DFT results

r2SCAN gives a neutral missing Ni atom (v_{Ni}) in TiNiSi4 [C2/m, #12] (36-atom cell, chemical potentials of the pure elements) a formation energy of 2.33 eV.
vdW-DF predicts that a neutral Os interstitial (Os_{i}) in NbOsSb [F-43m, #216] (24-atom cell, chemical potentials of the pure elements) (remark: doubtful: it includes the strain energy of another functional's geometry) has a formation energy of 3.79 eV.
PBEsol predicts that neutral antisite Hf on the Cu sublattice (Hf_{Cu}) in Hf5CuSb3 [P6_3/mcm, #193] (36-atom cell, chemical potentials of the pure elements) has a formation energy of 2.70 eV.
HSE06+D3(BJ) gives a neutral missing In atom (v_{In}) (site 7 of 8) in In8TeS2Se5 [P3m1, #156] (48-atom cell, chemical potentials of the pure elements) (remark: doubtful: it includes the strain energy of another functional's geometry) a formation energy of 3.55 eV.
MACE-MPA-0 (machine-learned potential) gives a neutral missing Sb atom (v_{Sb}) (site 2 of 2) in InAl3As2Sb2 [R3m, #160] (32-atom cell, chemical potentials of the pure elements) a formation energy of 2.86 eV.
PET-OMAD-S (machine-learned potential) gives a neutral missing In atom (v_{In}) in Y6In2CO [Fm-3m, #225] (30-atom cell, chemical potentials of the pure elements) a formation energy of 3.47 eV.
LDA predicts that a neutral missing S atom (v_{S}) (site 1 of 4) in TiMo3S8 [Pmm2, #25] (24-atom cell, chemical potentials of the pure elements) (remark: doubtful: it includes the strain energy of another functional's geometry) has a formation energy of 2.70 eV.
r2SCAN gives a neutral missing Au atom (v_{Au}) (site 1 of 2) in MgAu6Ag [P-6m2, #187] (24-atom cell, chemical potentials of the pure elements) (remark: doubtful) a formation energy of 0.57 eV.